{"compound": "tetragonal Mg (magnesium)", "space_group": "I4/mmm", "system": "r2SCAN-optimized geometry", "method": "r2SCAN meta-GGA", "remark": "in the main functional it relaxed into a higher symmetry; the lattice has imaginary phonons at 295 K in one or more functionals", "average Fermi velocity [×10⁵ m/s]": 13.0}
{"compound": "tetragonal SrHg2In2 intermetallic", "space_group": "I4/mmm", "system": "r2SCAN-optimized geometry", "method": "r2SCAN meta-GGA", "average Fermi velocity [×10⁵ m/s]": 9.89}
{"compound": "orthorhombic K (potassium)", "space_group": "Cmcm", "system": "relaxed using the r2SCAN functional, a the shortest axis and c the longest", "method": "HSE06 hybrid DFT", "remark": "in the main functional it relaxed into a higher symmetry", "average Fermi velocity [×10⁵ m/s]": 9.03}
{"compound": "α-diplatinum silicide", "system": "r2SCAN-optimized geometry", "method": "GGA-PBEsol", "average Fermi velocity [×10⁵ m/s]": 11.5}
{"compound": "Na2In", "space_group": "C2221", "system": "r2SCAN structure, axes a < c < b", "method": "GGA-PBEsol", "remark": "its Fermi surface is small, so slight doping could change this greatly", "average Fermi velocity [×10⁵ m/s]": 3.67}
{"compound": "RbTe2O6", "space_group": "Fd-3m", "system": "r2SCAN structure", "method": "GGA-PBEsol", "average Fermi velocity [×10⁵ m/s]": 5.68}
{"compound": "LiBi", "space_group": "P4/mmm", "system": "r2SCAN structure", "method": "HSE06 hybrid DFT", "average Fermi velocity [×10⁵ m/s]": 16.4}
{"compound": "orthorhombic lutetium cobalt germanide (LuCoGe2)", "space_group": "Cmcm", "system": "r2SCAN cell and atomic positions, with b > c > a", "method": "LAK", "average Fermi velocity [×10⁵ m/s]": 6.40}
{"compound": "orthorhombic rhodium germanide (Rh2Ge)", "space_group": "Pnma", "system": "after r2SCAN structural relaxation, unit cell with b < a < c", "method": "r2SCAN with spin–orbit coupling", "average Fermi velocity [×10⁵ m/s]": 2.47}
{"compound": "orthorhombic lutetium aluminum silicide (Lu2AlSi2)", "space_group": "Immm", "system": "relaxed using the r2SCAN functional, a the shortest axis and c the longest", "method": "r2SCAN with spin–orbit coupling", "average Fermi velocity [×10⁵ m/s]": 6.23}
{"compound": "rhombohedral tin arsenide (Sn4As3)", "space_group": "R-3m", "system": "r2SCAN-optimized geometry", "method": "HSE06 hybrid DFT", "remark": "without dispersion, so weakly bound layers or chains may lie too far apart", "average Fermi velocity [×10⁵ m/s]": 10.1}
{"compound": "rhombohedral Hg (mercury)", "space_group": "R-3m", "system": "r2SCAN-optimized geometry", "method": "r2SCAN with spin–orbit coupling", "remark": "the lattice has imaginary phonons at 295 K in one or more functionals", "average Fermi velocity [×10⁵ m/s]": 14.3}
{"compound": "orthorhombic Ni3B (trinickel boride)", "space_group": "Pnma", "system": "geometry optimized at the r²SCAN level, axis convention c < a < b", "method": "GGA-PBEsol", "average Fermi velocity [×10⁵ m/s]": 2.63}
{"compound": "tetragonal SrPdSn3 intermetallic", "space_group": "I4mm", "system": "r2SCAN-optimized geometry", "method": "r2SCAN with spin–orbit coupling", "average Fermi velocity [×10⁵ m/s]": 8.16}
{"compound": "orthorhombic molybdenum nickel boride", "system": "relaxed using the r2SCAN functional, a the shortest axis and c the longest", "method": "GGA-PBEsol", "average Fermi velocity [×10⁵ m/s]": 3.74}
{"compound": "B33 HfNi", "space_group": "Cmcm", "system": "r2SCAN structure, axes a < c < b", "method": "r2SCAN meta-GGA", "average Fermi velocity [×10⁵ m/s]": 4.38}
{"compound": "half-Heusler MgNiSb", "system": "r2SCAN-optimized geometry", "method": "r2SCAN with spin–orbit coupling", "average Fermi velocity [×10⁵ m/s]": 7.25}
{"compound": "rock-salt hafnium nitride", "space_group": "Fm-3m", "system": "r2SCAN-optimized geometry", "method": "HSE06 hybrid DFT", "average Fermi velocity [×10⁵ m/s]": 13.1}
{"compound": "CrB-type zirconium monosilicide", "system": "geometry optimized at the r²SCAN level, axis convention c < a < b", "method": "r2SCAN with spin–orbit coupling", "average Fermi velocity [×10⁵ m/s]": 6.32}
{"compound": "orthorhombic La2Zn5Sn intermetallic", "space_group": "Cmcm", "system": "r2SCAN cell and atomic positions, with b > c > a", "method": "r2SCAN with spin–orbit coupling", "average Fermi velocity [×10⁵ m/s]": 4.12}
{"compound": "trigonal iridium germanide (IrGe4)", "space_group": "P3_121", "system": "r2SCAN-optimized geometry", "method": "HSE06 hybrid DFT", "average Fermi velocity [×10⁵ m/s]": 4.23}
{"compound": "LuAg4", "space_group": "I4/m", "system": "r2SCAN structure", "method": "LAK", "average Fermi velocity [×10⁵ m/s]": 7.96}
{"compound": "trigonal Y2CH2", "space_group": "P-3m1", "system": "r2SCAN-optimized geometry", "method": "HSE06 hybrid DFT", "remark": "its Fermi surface is small, so slight doping could change this greatly", "average Fermi velocity [×10⁵ m/s]": 3.79}
{"compound": "hexagonal Y5Pt3 intermetallic", "space_group": "P6_3/mcm", "system": "r2SCAN-optimized geometry", "method": "HSE06 hybrid DFT", "average Fermi velocity [×10⁵ m/s]": 3.16}